Calculated properties

1. InAl2Ga2P3As2 (Cm): r2SCAN meta-GGA ΔH_f -0.54 eV atom⁻¹
2. Hf2Zr2CN3 (R-3m), neutral v(Hf), 32-atom cell: r2SCAN meta-GGA density of states within about 0.4 eV of the Fermi energy 0.224 states/eV per atom
3. Pt2CuZn (I4/mmm), (100) face, 9.9 Å film: r²SCAN+SOC computed band gap 0.00 eV
4. Cd4HgS4Te (Imm2): HSE06 hybrid DFT ΔH_f -0.62 eV atom⁻¹
5. In3Ga3STe5, neutral Te-on-S antisite in a sheet, 60-atom cell, from the pure elements: r2SCAN meta-GGA ΔE_f 0.35 eV
6. InGa7Sb8 (Pmm2), neutral Ga-on-Sb antisite (site 2 of 6), 32-atom cell: optB88-vdW computed energy gap between occupied and unoccupied states 0.000 eV
7. LiFeW2O8 (C2/c), neutral v(W), 48-atom cell: PBEsol+U (remark: not the ground state) net spin magnetic moment per cell 14 μ_B, maximum site-projected spin moment 3.503 μ_B
8. Sr2CuO3 (Immm): AM05 density of states within about 0.4 eV of the Fermi energy 0.127 states/eV per atom